Computed values

Al₃Zr₄ [P6/mmm], Al lattice sites left vacant at random, 6.2 per 100 lattice sites, or 14% of the Al sites by GGA-PBEsol -> root-mean-square displacement of the atoms from their lattice sites 0.05 Å, largest principal strain against the perfect crystal at equal volume (in any cell, uncertain by up to 2 points) 0.5 %
W [Im-3m], randomly placed Sn atoms on W sites, 6.0 per 100 lattice sites by GGA-PBEsol -> root-mean-square displacement of the atoms from their lattice sites 0.05 Å, largest principal strain against the perfect crystal at equal volume (in any cell, uncertain by up to 2 points) 0.1 %
ScAl₃ [Pm3̄m], Ti randomly substituted for Sc, 5.8 per 100 lattice sites, or 23% of the Sc sites by GGA-PBEsol -> root-mean-square displacement of the atoms from their lattice sites 0.03 Å, largest principal strain against the perfect crystal at equal volume (in any cell, uncertain by up to 2 points) 0.2 %
Mo [Im3̄m], Ge randomly substituted for Mo, 12.0 per 100 lattice sites by GGA-PBEsol -> root-mean-square displacement of the atoms from their lattice sites 0.05 Å, largest principal strain against the perfect crystal at equal volume (in any cell, uncertain by up to 2 points) 0.2 %